Crystal	Case	Functional	Remark	¹¹⁵In NMR quadrupolar coupling parameter C_Q [MHz]
amorphous InGaZnO4 with a low mass density of 5.53 g cm⁻³	In atom (bonded to 4 O at 2.04 to 2.11 Å), non-defective cell, melt-quench realization 6	LAK on r²SCAN geometries	such values missed their lab check, which had only other elements; a learned potential made the glass	-185